Calculated properties

HSE06 predicts that ordered Ba3Hf0.5Ti1.5O7 [Amm2] (constrained to the Ba6HfZr3O14 lattice) has a computed minimum direct band gap of 3.236 eV. PBEsol predicts that ordered Sr0.5Ca0.5AuGa [P-3m1] (uniaxially strained by -3% along [0001], zero transverse strain) has a strain energy Es of 4.226 meV atom⁻¹ and an axial stress under uniaxial loading (tensile positive) of -2.076 GPa. PBEsol+SOC gives YGeSi [Cmcm] a DOS within ~0.2 eV of EF of 0.427 states/eV per atom. r²SCAN gives Hf2NbVN4 [P-1] (P-1-ordered, unlike-pair fraction 80%) an atomic volume of 10.9 Å³ per atom. PET-OMAD-S (machine-learned potential) gives In5GaN5As [P3m1] (remark: without LO-TO splitting) an ω_max(Γ) of 602 cm⁻¹. LDA predicts that ordered Ca2Sn0.5Ge0.5Se3 [C2/m] (remark: doubtful) has an average electron effective mass of 0.14 m_0. As measured, AuCu3 (Pm-3m) has a Debye temperature of 285 K (calorimetric, low-temperature limit). r²SCAN predicts that L12 AuCu3 [Pm-3m] has a νH of 0.356, a longitudinal wave velocity of the polycrystalline aggregate of 4.339 km/s, a transverse wave speed cT in a polycrystalline solid of 2.053 km/s and a θD from the mean sound velocity of 290.9 K. LDA predicts that ZrSn2O6 [P-31m] (remark: doubtful) has a directional harmonic mean hole mass ⟨1/mh*⟩⁻¹ of 1.205 m_0.